First-principles data

Formula & Symmetry & System & Method & Remark & Result \\
\hline
Ta2O5 & Cmmm & (010) surface, 6.5 Å film & PBEsol & - & mean distance to the nearest neighbour 1.926 Å; distance between the film's outermost nuclei 4.522 Å; shortest distance between two atoms 1.879 Å \\
rutile VO₂ & P4₂/mnm & (100) slab, 9.2 Å film & LDA & doubtful: it includes the strain energy of another functional's geometry & surface energy 0.98 J/m² \\
AlTlPAs & P3m1 & (11-20) slab, 8.2 Å film & HSE06+D3(BJ) & - & ionization potential 5.48 eV \\
Ge₁₁Si & P1 & substitutional In on the Ge site (In_Ge) (site 3 of 11), 1 in 22 & PBEsol & - & calculated gap between filled and empty levels 0.000 eV \\
Pt₃S₂Se₄ & C2/m & 2D sheet, 1 layer & PBE+D3(BJ) & - & calculated band gap 1.45 eV \\
CuCo & P-6m2 & (11-20) slab, 8.6 Å film & PBEsol & - & work function 4.59 eV \\
Si₈C₇Ge & Pm & substitutional Ga on the Si site (Ga_Si) (site 1 of 8), 1 in 16 & LDA & doubtful: it includes the strain energy of another functional's geometry & substitution energy -0.05 eV \\
NbNa₂SbO₆ & R3 & - & LDA & - & bulk modulus 86 GPa \\